When undoped GaAs0.25Sb0.75 (alloy, F-43m) is measured, the band gap is 0.68 eV (polycrystal, 300 K, optical).
Task: estimate the HSE result for a neutral Ga vacancy defect (Vac_Ga) (site 4 of 6) in ordered GaAs0.25Sb0.75 in Cm, monoclinic (32 atoms per supercell).
Answer: calculated largest energy gap near the Fermi level 0.405 eV and calculated occupied-unoccupied gap 0.000 eV

Task: estimate the B3LYP result for clinopyroxene NaInGe2O6.
Answer: calculated largest energy gap near the Fermi level 4.671 eV and calculated occupied-unoccupied gap 4.671 eV

Task: estimate the DD-RSH-CAM result for Ge9Si5 in Cm.
Answer: calculated largest energy gap near the Fermi level 0.994 eV and calculated occupied-unoccupied gap 0.994 eV

Task: estimate the DD-r2SCANH result for Ga7P3As4 in Imm2, orthorhombic.
Answer: calculated largest energy gap near the Fermi level 1.946 eV and calculated occupied-unoccupied gap 1.946 eV

In experiments on undoped CdSe (P63mc), the band gap is 1.8 eV (295 K).
Task: estimate the GGA-PBEsol result for substitutional Bi on the Cd site (Bi_Cd) in wurtzite cadmium selenide (site fraction 1/18).
Answer: calculated largest energy gap near the Fermi level 0.821 eV and calculated occupied-unoccupied gap 0.000 eV

Task: estimate the r²SCAN result for substitutional Bi on the P site (Bi_P) in Cs2Ca2PAs in P4mm, tetragonal (25% Bi-doped).
Answer: calculated largest energy gap near the Fermi level 1.913 eV and calculated occupied-unoccupied gap 1.913 eV

As measured, Bi2Te2Se (R-3m) has a band gap of 0.3 eV.
Task: estimate the DD-RSH-CAM result for tetradymite-type Bi2Te2Se.
Answer: calculated largest energy gap near the Fermi level 0.536 eV and calculated occupied-unoccupied gap 0.536 eV

Experimentally, undoped ZnS (4H, P63mc) has a band gap of 3.85 eV.
Task: estimate the r²SCAN result for Nb substituting for Zn (site 2 of 2) in 4H-ZnS in P63mc (1 in 16).
Answer: calculated largest energy gap near the Fermi level 1.484 eV and calculated occupied-unoccupied gap 0.000 eV